* BO4V (P3121, no. 152): r²SCAN+U net spin moment 0.00 Bohr magnetons per atom
* YAg4Sn3Te8 (R-3m): DFT (r2SCAN) net spin moment 0.00 Bohr magnetons per atom
* AgBa2F2NaTe2 (P-4m2, no. 115): hybrid DFT (HSE06) net spin moment 0.00 Bohr magnetons per atom
* AlO14P4V (P21, no. 4): r²SCAN+rVV10 net spin moment 0.00 Bohr magnetons per atom
* S6Ta2Ti (P63/mcm, no. 193): DFT (r2SCAN) (remark: the magnetic order is undecided) net spin moment 0.00 Bohr magnetons per atom
* CaHf8Zr12Nb6N27 (Fm-3m): DFT-PBEsol net spin moment 0.00 Bohr magnetons per atom
* Au2CuHg2 (I4/mmm, no. 139): DFT (r2SCAN) net spin moment 0.00 Bohr magnetons per atom
* CsGaSe3 (P21/c): r²SCAN+rVV10 net spin moment 0.00 Bohr magnetons per atom
* B4O3N2 (P31m): DFT (r2SCAN) net spin moment 0.00 Bohr magnetons per atom
* cerium tetraboride (P4/mbm, no. 127): DFT-PBEsol net spin moment 0.00 Bohr magnetons per atom
* Ca5K2S2 (P-3m1, no. 164): r²SCAN+rVV10 net spin moment 0.08 Bohr magnetons per atom
* Ba7EuO24Ti6Zr2 (R3m, no. 160): HSEsol (remark: the magnetic order is undecided) net spin moment 0.17 Bohr magnetons per atom
* FeN2Ti (Pnma, no. 62): DFT (r2SCAN) net spin moment 0.00 Bohr magnetons per atom
* Ta2SbSe2 (P21/m): r²SCAN+D3 net spin moment 0.00 Bohr magnetons per atom
* LaPbPd2 (Fm-3m, no. 225): DFT (r2SCAN) net spin moment 0.00 Bohr magnetons per atom
* Cu12Hg5Sn6BPSe18S5 (P1): r²SCANh net spin moment 0.00 Bohr magnetons per atom
* O7Si4Te (Cm, no. 8): r²SCAN+rVV10 net spin moment 0.00 Bohr magnetons per atom
* ILu4Ni3Si3 (P-6m2, no. 187): DFT (r2SCAN) net spin moment 0.00 Bohr magnetons per atom
* Ti5SbSe3 (Cm): r²SCAN+D3 net spin moment 0.00 Bohr magnetons per atom
* ErO2Rb (R-3m, no. 166): DFT (r2SCAN) (remark: 4f moments left out) net spin moment 0.00 Bohr magnetons per atom
* boron phosphide (R3m, no. 160): HSE06+D3 net spin moment 0.00 Bohr magnetons per atom
* pyrochlore gadolinium zirconate: hybrid DFT (HSE06) net spin moment 0.00 Bohr magnetons per atom
* MnN3Ni8Zn3 (Pmma, no. 51): DFT (r2SCAN) net spin moment 0.00 Bohr magnetons per atom
* BiCaGeHOSe3 (C2/m, no. 12): r²SCAN+rVV10 net spin moment 0.00 Bohr magnetons per atom